DFT results

Compound, System, Theory, Remark, Result
bare (100) face of TiN, "reaction [C8H17O3P]H* + MoO2Cl2 → [C8H17O3P]MoOCl2(OH)* at a full inhibitor layer of octylphosphonic acid (bound by OctPO3H2 → PC8H18O3* + ½ H2; 5.0 per nm²), simulation cell cross-section 1.78 nm²", rev-vdW-DF2//r2SCAN+rVV10, not checked against measurements; the top may be a constrained point on the way into the layer; the top may be too high, transition-state energy (relative to the separated reactants) 0.26 eV
"SiOCH, modeled as methylated amorphous SiO₂ with 2.8 Si-CH₃ and 1.4 OH per nm²", "reaction O-[C3H9Si]* + AlH3(NMe3) → O-AlH2(NMe3)* + [C3H9Si]H (AlH3(NMe3) = trihydrido(trimethylamine)aluminium) at a full inhibitor layer of (dimethylamino)trimethylsilane (bound by SiMe3(NMe2) + H* → SiC3H9* + C2H7N; 0.7 per nm²), simulation cell cross-section 1.45 nm²", optB88-vdW//r2SCAN+rVV10, not checked against measurements; one patch of a glass that a learned potential made; the slab may have a lower form, reaction energy (from the separated reactants to the adsorbed products) -1.06 eV; reaction energy (from the separated reactants to the separated products) -0.64 eV